When the 90° Shockley partial dislocation in GaAs (F-43m, #216) (Burgers vector 1/6⟨112⟩, line along ⟨110⟩, glide plane (111), core structure: glide set, with the single-period reconstruction, dipole array with cores 20 Å apart) is calculated with r2SCAN (remark: not checked against measurements; the cell has little or no gap, so it may not be converged), the shortest Ga-As bond (at the Ga core) is 2.41 Å, the longest Ga-As bond (at the Ga core) is 2.55 Å and the Ga-Ga bond length (at the Ga core) is 2.54 Å.